clean Ta(110) single-crystal surface, ordered monolayer of the alcohol C8H18O (R-OH → RO* + ½ H2, R = octyl), Γ = 3.72 molecules nm⁻², 2/cell by rev-vdW-DF2 (remark: this kind of calculation missed its lab check; such tilts were far too large) => mean θ_tilt (tail axis to surface normal) 49.5 deg
clean Ag(111) single-crystal surface, ordered monolayer of the carboxylic acid C12H25NO2 (R-COOH → RCOO* + ½ H2, R = 11-aminoundecyl), Γ = 3.97 molecules nm⁻², 2/cell by rev-vdW-DF2 (remark: this kind of calculation missed its lab check; such tilts were far too large) => mean θ_tilt (tail axis to surface normal) 50 deg